When Sn2Pb2S2SeTe in Pm (4 + 4 superlattice) is calculated with DFT (PBEsol), the density is 6.864 g/cm³, the mean distance to the nearest neighbour is 2.794 Å, the lattice constant a is 4.336 Å, the lattice constant b is 4.212 Å, the lattice constant c is 24.48 Å and the β of the conventional cell is 93.45 °.
We ran DFT (PBEsol) on Cu2ScGaO4 in P-6m2 (2 + 2 superlattice) and found that its density is 5.382 g/cm³, its mean distance to the nearest neighbour is 1.885 Å, its lattice constant a is 3.092 Å, its lattice constant c is 22.78 Å, its mean distance from Sc to its 6 nearest neighbours is 2.079 Å and its mean distance from Ga to its 6 nearest neighbours is 2.032 Å.
We ran DFT (PBEsol) on AgCuNiSn intermetallic in Pm, #6 (2/2 superlattice) and found that its density is 9.775 g/cm³, its mean distance to the nearest neighbour is 2.650 Å, its lattice constant a is 4.972 Å, its lattice constant b is 4.360 Å, its lattice constant c is 5.468 Å and its β of the conventional cell is 90.91 °.
We ran DFT (PBE) on CuIr intermetallic in P4/nmm, #129 (2/2 superlattice) and found that its density is 15.86 g/cm³, its mean distance to the nearest neighbour is 2.599 Å, its lattice constant a is 2.734 Å, its lattice constant c is 7.163 Å, its mean distance from Ir to its 12 nearest neighbours is 2.689 Å and its mean distance from Cu to its 12 nearest neighbours is 2.648 Å.
When Ge2NiPdPt2Si2 in Pm, #6 (2/2 superlattice) is calculated with DFT (PBEsol), the density is 10.67 g/cm³, the mean distance to the nearest neighbour is 2.398 Å, the lattice constant a is 6.024 Å, the lattice constant b is 3.538 Å, the lattice constant c is 11.05 Å and the β of the conventional cell is 90.18 °.
We ran r2SCAN meta-GGA on Al2As3Ga2Sb in P3m1, #156 (2/2 superlattice) and found that its density is 4.612 g/cm³, its mean distance to the nearest neighbour is 2.482 Å, its lattice constant a is 4.082 Å, its lattice constant c is 13.47 Å, its mean distance from Ga to its 4 nearest neighbours is 2.513 Å and its mean distance from Al to its 4 nearest neighbours is 2.507 Å.
As measured, Cu (Fm-3m) has a density of 8.96 g/cm³ (cubic, 298 K) and a = 3.615 Å (fcc, precise measurement). We ran DFT (PBE) on face-centered cubic Cu and found that its density is 8.805 g/cm³, its mean distance to the nearest neighbour is 2.569 Å, its lattice constant a is 3.633 Å and its mean distance from Cu to its 12 nearest neighbours is 2.569 Å.
When AlB2InN4 in P3m1, #156 (2/2 superlattice) is calculated with DFT (PBEsol), the density is 4.934 g/cm³, the mean distance to the nearest neighbour is 1.672 Å, the lattice constant a is 2.936 Å, the lattice constant c is 19.78 Å, the mean distance from Al to its 4 nearest neighbours is 1.849 Å and the mean distance from In to its 4 nearest neighbours is 2.063 Å.
When ZrTiNb2Si4 in Pmmm (1 + 1 superlattice) is calculated with DFT (PBE), the density is 5.620 g/cm³, the mean distance to the nearest neighbour is 2.613 Å, the lattice constant a is 3.662 Å, the lattice constant b is 4.660 Å, the lattice constant c is 7.572 Å and the mean distance from Ti to its 12 nearest neighbours is 2.840 Å.
We ran DFT (PBEsol) on GePd2Si in P2_1/c, #14 (2/2 superlattice) and found that its density is 8.562 g/cm³, its mean distance to the nearest neighbour is 2.455 Å, its lattice constant a is 6.900 Å, its lattice constant b is 6.194 Å, its lattice constant c is 5.692 Å and its β of the conventional cell is 90.06 °.
When AlZnFe2Co4 in P4/mmm (1 + 1 superlattice) is calculated with DFT (PBEsol), the density is 8.252 g/cm³, the mean distance to the nearest neighbour is 2.427 Å, the lattice constant a is 3.949 Å, the lattice constant c is 5.674 Å, the mean distance from Al to its 8 nearest neighbours is 2.422 Å and the mean distance from Zn to its 8 nearest neighbours is 2.441 Å.
We ran r2SCAN meta-GGA on LiNaNbO6Ta in R3, #146 (1/1 superlattice) and found that its density is 5.865 g/cm³, its mean distance to the nearest neighbour is 1.967 Å, its lattice constant a is 5.326 Å, its lattice constant c is 13.82 Å, its mean distance from Li to its 6 nearest neighbours is 2.202 Å and its mean distance from Na to its 6 nearest neighbours is 2.382 Å.